First-principles data

We ran r2SCAN with the gap of HSE06, with independent particles on Cu1 In1 P2 Se6 (P-31c) and found that its largest principal value of the long-wavelength refractive index n∞ is 3.10 and its WDD single-effective-oscillator energy Eo is 4.3 eV.
When C (Immm) is calculated with r2SCAN+rVV10 with the gap of HSE06, with independent particles, the largest principal value of the long-wavelength refractive index n∞ is 2.59 and the WDD single-effective-oscillator energy Eo is 3.9 eV.
We ran r2SCAN with the gap of HSE06, with independent particles on As1 B1 Ca2 N4 (I-4) and found that its largest principal value of the long-wavelength refractive index n∞ is 2.28 and its WDD single-effective-oscillator energy Eo is 8.5 eV.
We ran r2SCAN+rVV10 with the gap of HSE06, with independent particles on Cu1 Ga1 N4 Si2 (Pc) and found that its largest principal value of the long-wavelength refractive index n∞ is 2.19 and its WDD single-effective-oscillator energy Eo is 9.1 eV.
We ran r2SCAN with the gap of HSE06, with independent particles on Ga2 Hf1 O7 Sn1 (P-1) and found that its largest principal value of the long-wavelength refractive index n∞ is 1.96 and its WDD single-effective-oscillator energy Eo is 10.3 eV.
We ran r2SCAN with the gap of HSE06, with independent particles on trirutile Al2TeO6 and found that its largest principal value of the long-wavelength refractive index n∞ is 1.89 and its WDD single-effective-oscillator energy Eo is 11.7 eV.
We ran r2SCAN+rVV10 with the gap of HSE06, with independent particles on Cu2 K2 S4 Ti1 (P4_2/mcm) (gap: HSE06) and found that its largest principal value of the long-wavelength refractive index n∞ is 2.38 and its WDD single-effective-oscillator energy Eo is 5.4 eV.
We ran r2SCAN with the gap of HSE06, with independent particles on B5 Be1 Ge1 Mg1 (Cmce) and found that its largest principal value of the long-wavelength refractive index n∞ is 3.14 and its WDD single-effective-oscillator energy Eo is 5.1 eV.
We ran r2SCAN with the gap of HSE06, with independent particles on B22 P3 S3 Se1 (P-3m1) and found that its largest principal value of the long-wavelength refractive index n∞ is 2.57 and its WDD single-effective-oscillator energy Eo is 7.7 eV.
When B4 Ba1 O7 (P2_12_12) is calculated with r2SCAN with the gap of HSE06, with independent particles, the largest principal value of the long-wavelength refractive index n∞ is 1.75 and the WDD single-effective-oscillator energy Eo is 15.2 eV.
We ran r2SCAN with the gap of G₀W₀@r2SCAN, with independent particles on B6 Ge1 Na1 (Cmce) (gap: G0W0) and found that its largest principal value of the long-wavelength refractive index n∞ is 2.71 and its WDD single-effective-oscillator energy Eo is 6.9 eV.
When AlBO3 (C2/c) is calculated with r2SCAN with the gap of HSE06, with independent particles, the largest principal value of the long-wavelength refractive index n∞ is 1.69 and the WDD single-effective-oscillator energy Eo is 16.0 eV.
When LaY(BO3)2 (Pmn21) is calculated with r2SCAN with the gap of HSE06, with independent particles, the largest principal value of the long-wavelength refractive index n∞ is 1.85 and the WDD single-effective-oscillator energy Eo is 11.8 eV.
We ran r2SCAN+rVV10 with the gap of HSE06, with independent particles on Lu2 S5 Zr1 (C2/c) and found that its largest principal value of the long-wavelength refractive index n∞ is 2.65 and its WDD single-effective-oscillator energy Eo is 5.0 eV.
We ran r2SCAN with the gap of HSE06, with independent particles on 1T-HfS2 (P-3m1) and found that its largest principal value of the long-wavelength refractive index n∞ is 2.94 and its WDD single-effective-oscillator energy Eo is 4.6 eV.
We ran r2SCAN with the gap of HSE06, with independent particles on Ge1 Hf3 O16 Zr4 (P-42m) and found that its largest principal value of the long-wavelength refractive index n∞ is 2.13 and its WDD single-effective-oscillator energy Eo is 10.3 eV.
We ran r2SCAN with the gap of HSE06, with independent particles on Li8 Nb7 O24 Ta1 (R3) and found that its largest principal value of the long-wavelength refractive index n∞ is 2.19 and its WDD single-effective-oscillator energy Eo is 8.0 eV.
When Ba2 Hf1 O6 Ti1 (Fm-3m) is calculated with r2SCAN with the gap of HSE06, with independent particles, the largest principal value of the long-wavelength refractive index n∞ is 2.14 and the WDD single-effective-oscillator energy Eo is 8.3 eV.
We ran r2SCAN+rVV10 with the gap of HSE06, with independent particles on Al1 S3 Si1 (P-31m) and found that its largest principal value of the long-wavelength refractive index n∞ is 2.55 and its WDD single-effective-oscillator energy Eo is 6.5 eV.
When zincblende BeS (F-43m) is calculated with r2SCAN+rVV10 with the gap of HSE06, with independent particles, the largest principal value of the long-wavelength refractive index n∞ is 2.22 and the WDD single-effective-oscillator energy Eo is 8.8 eV.
We ran r2SCAN+rVV10 with the gap of HSE06, with independent particles on As4 B30 P1 Si4 (P-1) and found that its largest principal value of the long-wavelength refractive index n∞ is 2.80 and its WDD single-effective-oscillator energy Eo is 6.6 eV.
When La1 Mg1 O6 Si1 Y1 (P2_1) is calculated with r2SCAN with the gap of HSE06, with independent particles, the largest principal value of the long-wavelength refractive index n∞ is 1.95 and the WDD single-effective-oscillator energy Eo is 11.5 eV.
We ran r2SCAN with the gap of HSE06, with independent particles on InSb3S6 (Cmc21) and found that its largest principal value of the long-wavelength refractive index n∞ is 3.26 and its WDD single-effective-oscillator energy Eo is 3.9 eV.
When rhombohedral BiAlO3 (R3c) (gap: HSE06) is calculated with r2SCAN with the gap of HSE06, with independent particles, the largest principal value of the long-wavelength refractive index n∞ is 2.30 and the WDD single-effective-oscillator energy Eo is 7.6 eV.
When LuScAl2O6 (Pmc21) (gap: G0W0) is calculated with r2SCAN with the gap of G₀W₀@r2SCAN, with independent particles, the largest principal value of the long-wavelength refractive index n∞ is 1.87 and the WDD single-effective-oscillator energy Eo is 13.1 eV.
When Be1 Ga2 O6 Sn1 (Pnma) is calculated with r2SCAN with the gap of HSE06, with independent particles, the largest principal value of the long-wavelength refractive index n∞ is 1.89 and the WDD single-effective-oscillator energy Eo is 11.1 eV.
We ran r2SCAN with the gap of HSE06, with independent particles on Hf1 Mg1 N2 (I4_1/amd) and found that its largest principal value of the long-wavelength refractive index n∞ is 2.63 and its WDD single-effective-oscillator energy Eo is 6.1 eV.
We ran r2SCAN+rVV10 with the gap of HSE06, with independent particles on Al4 As3 Ga2 Sb3 (I-42d) and found that its largest principal value of the long-wavelength refractive index n∞ is 3.17 and its WDD single-effective-oscillator energy Eo is 4.2 eV.
We ran r2SCAN+rVV10 with the gap of HSE06, with independent particles on wurtzite AlAs (P63mc) and found that its largest principal value of the long-wavelength refractive index n∞ is 2.89 and its WDD single-effective-oscillator energy Eo is 5.1 eV.
When ZnBeSi2N4 (P21) is calculated with r2SCAN with the gap of HSE06, with independent particles, the largest principal value of the long-wavelength refractive index n∞ is 2.07 and the WDD single-effective-oscillator energy Eo is 10.7 eV.
We ran r2SCAN+rVV10 with the gap of HSE06, with independent particles on Al4 As5 In1 (P2_1) and found that its largest principal value of the long-wavelength refractive index n∞ is 2.96 and its WDD single-effective-oscillator energy Eo is 4.8 eV.
When BiTaO4 (C2/c) is calculated with r2SCAN+rVV10 with the gap of HSE06, with independent particles, the largest principal value of the long-wavelength refractive index n∞ is 2.37 and the WDD single-effective-oscillator energy Eo is 7.4 eV.